Relaxed structures from a DFT study of the aqueous cleavage of the B-O bond of B(OH)2-OSi(OH)3 (a cluster model of borosilicate glass) by HF; 4 further explicit waters

They can include metastable forms and fragments. Learned potentials proposed many of the starting structures.

The reactants' complex (1 B, 1 F, 14 H, 10 O and 1 Si atoms, singlet), relaxed in B3LYP-D4 in a continuum of water:
27
pbc="F F F"
O 0.384 1.063 -1.548
Si 1.041 1.793 -0.244
O 1.44 3.309 -0.705
O 2.391 1.044 0.264
O -0.091 1.862 0.935
B -0.9 1.113 1.753
O -0.588 -0.142 2.202
O -2.108 1.618 2.165
F 1.732 -1.118 1.515
O -2.108 0.22 -1.42
O 0.781 -2.527 -0.205
O 1.328 -1.344 -2.419
O -1.718 -1.899 0.33
H -0.583 0.793 -1.509
H 2.008 3.839 -0.126
H 2.251 0.187 0.755
H 0.321 -0.475 1.974
H -2.292 2.494 1.795
H 1.239 -1.94 0.551
H -2.705 0.852 -0.991
H -2.075 -0.555 -0.813
H -0.209 -2.397 -0.07
H 1.022 -2.096 -1.106
H 1.077 -0.415 -2.189
H 2.279 -1.32 -2.608
H -1.529 -1.396 1.153
H -2.386 -2.564 0.559

The products' complex (1 B, 1 F, 14 H, 10 O and 1 Si atoms, singlet), relaxed in B3LYP-D4 in a continuum of water:
27
pbc="F F F"
O 2.411 -0.925 -0.364
Si 1.201 -1.829 -0.98
O 1.852 -2.982 -1.946
O 0.157 -0.872 -1.822
O 0.38 -2.7 0.119
B -2.72 0.36 -0.331
O -1.999 1.509 -0.231
O -2.406 -0.768 -0.999
F -3.903 0.356 0.338
O 1.851 1.521 0.649
O 0.339 1.769 -1.576
O -0.425 1.257 2.114
O -0.938 -1.468 2.099
H -1.182 1.575 -0.79
H 2.403 -2.694 -2.689
H 0.325 0.107 -1.864
H 0.998 1.881 -0.847
H -1.485 -0.806 -1.364
H -0.102 -2.227 0.851
H 1.11 1.494 1.306
H 2.547 2.074 1.034
H 2.226 -0.04 0.042
H 0.517 2.454 -2.238
H -0.628 1.769 2.912
H -1.082 1.535 1.441
H -0.709 -1.845 2.962
H -0.737 -0.506 2.175

An intermediate (1 B, 1 F, 14 H, 10 O and 1 Si atoms, singlet), relaxed in B3LYP-D4 in a continuum of water:
27
pbc="F F F"
O -2.019 0.462 -0.157
Si -1.147 0.619 1.229
O -2.292 0.875 2.377
O -0.169 1.925 1.137
O -0.341 -0.733 1.57
B 0.693 -1.619 1.1
O 0.628 -1.792 -0.422
O 2.044 -1.177 1.376
F 0.448 -2.915 1.633
O 2.39 1.334 0.46
O -1.829 -2.073 -1.227
O 1.38 0.212 -1.82
O -0.969 1.628 -2.364
H -1.689 0.938 -0.96
H -2.015 0.854 3.305
H 0.786 1.792 0.912
H 0.948 -0.985 -0.984
H 2.191 -1.122 2.332
H 2.415 0.421 0.854
H 3.188 1.795 0.756
H -0.309 -2.01 -0.745
H -2.105 -1.206 -0.844
H -2.352 -2.743 -0.76
H 1.844 0.767 -1.152
H 0.576 0.723 -2.065
H -0.871 2.593 -2.34
H -1.422 1.438 -3.202

An intermediate (1 B, 1 F, 14 H, 10 O and 1 Si atoms, singlet), relaxed in B3LYP-D4 in a continuum of water:
27
pbc="F F F"
O -1.577 1.234 0.284
Si -0.494 0.916 1.484
O -1.192 1.498 2.854
O 0.857 1.8 1.217
O -0.217 -0.662 1.618
B 0.295 -1.769 0.808
O -0.131 -1.691 -0.603
O 1.757 -1.836 0.796
F -0.242 -2.976 1.385
O 2.74 0.406 -0.222
O -2.856 -0.996 -0.615
O 1.005 -0.068 -2.101
O -0.627 1.927 -2.17
H -2.143 0.478 -0.01
H -0.68 1.459 3.675
H 1.589 1.394 0.696
H 0.493 -0.78 -1.479
H 2.094 -1.958 1.696
H 2.531 -0.479 0.199
H 3.704 0.496 -0.259
H -1.1 -1.561 -0.671
H -3.442 -1.469 -0.002
H -3.354 -0.929 -1.445
H 1.785 0.214 -1.528
H 0.393 0.748 -2.18
H -0.186 2.79 -2.167
H -1.002 1.815 -1.26

An intermediate (1 B, 1 F, 14 H, 10 O and 1 Si atoms, singlet), relaxed in B3LYP-D4 in a continuum of water:
27
pbc="F F F"
O 1.67 -0.908 1.412
Si 0.99 0.555 1.558
O 1.697 1.735 0.708
O 1.017 0.932 3.14
O -0.602 0.471 1.004
B -1.797 -0.498 1.465
O -2.963 0.297 1.625
O -1.964 -1.526 0.477
F -1.293 -1.066 2.656
O 0.534 -0.409 -2.511
O 2.571 1.251 -1.744
O 0.409 -2.275 -0.537
O -1.052 1.402 -1.283
H 1.305 -1.507 0.708
H 2.026 1.573 -0.224
H 0.841 1.846 3.408
H -2.827 1.023 2.251
H -2.563 -1.254 -0.233
H -1.991 1.309 -1.509
H 0.426 -0.765 -3.406
H 0.514 -1.184 -1.894
H 1.88 0.655 -2.125
H 2.555 2.047 -2.297
H -0.515 -2.126 -0.197
H 0.51 -3.23 -0.66
H -0.81 0.898 0.068
H -0.567 0.755 -1.859
